DFT results

Ag2ZnGeTe4 [I-4], temperature: 600, bands: hse06, doping: 20 by Boltzmann transport at a constant relaxation time (r²SCAN's bands fitted to HSE06's, with spin-orbit coupling) => Seebeck coefficient at 600 K and a hole concentration of 10²⁰ cm⁻³ in the constant relaxation time approximation 164 μV K⁻¹, hole m*_cond at p = 10²⁰ cm⁻³ and 600 K 0.51 m₀, complexity factor (p-type, 10²⁰ carriers/cm³, 600 K) 1.8, power factor S²σ at optimal hole doping at 600 K for a relaxation time of 10 fs 16.3 μW/(cm K²), peak thermoelectric power factor (PF) for holes along the most favourable axis at 600 K with a constant relaxation time of 10 fs 16.7 μW/(cm K²), peak σS² along the most favourable axis relative to σS² along the least favourable axis at equal p-type doping (600 K) 1.1